Computed values

Q: What does r²SCAN give for an O atom (bonded to 1 In, 1 Ga and 1 Zn; to 2 In and 1 Ga without the defect; 2.87 Å from the defect) at an O vacancy holding one H (charge -1; as H on metal; the missing O was bonded to 2 In and 1 Zn; nearest metals Zn at 1.8 Å, In at 2.3 Å, In at 2.3 Å, Ga at 3.2 Å and Ga at 3.7 Å) in reduced-density amorphous InGaZnO4 (ρ = 4.75 g cm⁻³) (remark: such values missed their lab check; a learned potential made the glass; metals trap two of the electrons, and in HSE06 such forms are almost never as stable as charge +1; the sign means little, as η is near 1)?
A: The quadrupole coupling C_Q of ¹⁷O is 5.02 MHz and the field-gradient asymmetry η is 0.92.

Q: What does LAK on r2SCAN geometries give for an O atom (bonded to 2 In and 2 Zn; 3.62 Å from the defect) at interstitial H (charge +1; as a hydroxyl; nearest metals Zn at 2.3 Å, In at 2.6 Å, In at 2.7 Å, In at 2.8 Å and In at 2.9 Å) in a-InGaZnO (In:Ga:Zn = 5:1:3) (remark: such values missed their lab check; a learned potential made the glass)?
A: The quadrupole coupling C_Q of ¹⁷O is 2.03 MHz.